Formula & System & Theory & Work function [eV] \\
\hline
Nb2TiSe6 & sheet & r2SCAN meta-GGA & 5.17 \\